InCuTiCl6 (P312), +1.5% biaxial strain in the (0001) plane, other dimensions held
functional: HSE
nearest-neighbor distance averaged over all atoms: 2.474 Å
shortest bond length from Cu to its first coordination sphere: 2.574 Å
largest Cu–ligand distance in the first coordination shell: 2.574 Å